* clean Cu(111) vs. amorphous SiO2 with 4.1 OH/nm², initial uptake of hydridodimethylaluminium with no inhibitor, precursor pressure of 10 Pa: transition-state theory on r2SCAN+rVV10 (no better than guessing on published processes) (remark: this method missed its lab check on sticking probabilities; first steps on ideal surfaces, not a film's selectivity; one patch of a glass that a learned potential made; the slab has a lower form; this approach missed its lab check on selectivity; uptake on Cu(111) may be too high) log10[uptake rate on Cu(111) / uptake rate on SiO2] at 150 °C 0.0, log10[uptake rate on Cu(111) / uptake rate on SiO2] at 250 °C 0.0, log10[uptake rate on Cu(111) / uptake rate on SiO2] at 350 °C 0.0